Calculations on In substituting for Ga (site 1 of 3) in Ga3Al3P2As4 [P3m1] (1 in 9) with DFT (r2SCAN) yield a calculated max. energy gap near EF of 1.373 eV and a calculated energy of the lowest unoccupied state relative to the highest occupied state of 1.373 eV.
Calculations on a neutral vacant carbon site (site 1 of 2) in 4H-carborundum (72-atom cell, Si-rich growth conditions) with DFT (PBEsol) yield an E_f of 4.14 eV.